compound, symmetry, case, measured, method, remark, result
LiReNiAl3, P4mm, -, -, r2SCAN+rVV10, -, formation energy -0.27 eV per atom
pyrite-type PtP2, Pa-3, (210) surface, -, r2SCAN+rVV10, may be polar, surface energy 2.27 J/m²
CaScGe2, P21/m, -, -, GGA-PBEsol, -, formation energy -0.76 eV per atom
La2P, Fm-3m, (331) face, -, r2SCAN+rVV10, -, work function 2.57 eV
Cs2PtH6, Fm-3m, -, -, r²SCAN, -, formation energy -0.48 eV per atom
HgZnSeS, P3m1, -, -, DD-RSH-CAM with spin-orbit coupling, -, computed excess of the least direct gap over the band gap by DD-RSH-CAM 0.00 eV
LaNiBC, P4/nmm, -, -, r²SCAN, -, net magnetic moment 0.00 μB per atom
Ca2Pd2Cd, P4/mbm, NSP calculation, -, r2SCAN+rVV10, -, volume 22.1 Å³ per atom
half-Heusler LuPdSb, F-43m, (210) surface, -, r2SCAN+rVV10, -, surface energy 1.54 J/m²
LaPtSi, I41md, -, -, r²SCAN, -, density 9.02 g/cm³; energy above competing phases -62 meV/atom; cohesive energy 6.00 eV/atom; states at Fermi level 0.62 per eV per atom
Rb3GaAs2, Ibam, -, -, HSE, -, computed least direct gap 0.90 eV
MgCoSi, P4/nmm, -, -, r²SCAN, -, formation energy -0.32 eV per atom
"Si: the Si(001) surface with 6 F added, structure df2d05", -, -, -, PBEsol, -, energy from the start -2.59 eV
PtP2S6, C2, -, -, HSE, -, computed band gap 1.87 eV
CsCu4Au6, P4/mmm, -, -, GGA-PBE, -, formation energy -0.06 eV per atom
LaFeGe3, I4mm, -, -, r²SCAN, -, net magnetic moment 0.24 μB per atom
ilmenite magnesium metatitanate, -, (10-14) face, -, band alignment in G0W0 (on r2SCAN's bands), -, ionisation energy by G0W0 8.78 eV; electron affinity by G0W0 at the most stable face 2.84 eV
tetragonal diplatinum silicide, -, (001) face, Pt2Si (I4/mmm): work function = 5.6 eV (approximate mid-value of reported values), r²SCAN, -, work function 5.07 eV
Ag10CdSb, C2/m, -, -, r²SCAN, -, density 9.89 g/cm³; energy above competing phases 32 meV/atom; cohesive energy 2.68 eV/atom; states at Fermi level 0.23 per eV per atom
RbTa3SnSb4, P6/mmm, (0001) face, -, r2SCAN+rVV10, -, work function 2.81 eV
Zn2As2S, P2221, -, -, r2SCAN+rVV10, -, volume 22.2 Å³ per atom
LaNdAl4, P6/mmm, -, -, r²SCAN, -, density 4.55 g/cm³; energy above competing phases 35 meV/atom; states at Fermi level 0.47 per eV per atom
Ta7Mo2Hg, P4/nmm, (001) face, -, r2SCAN+rVV10, -, work function 4.51 eV
TlScF6, R-3, -, -, optB86b-vdW, -, net magnetic moment 0.00 μB per atom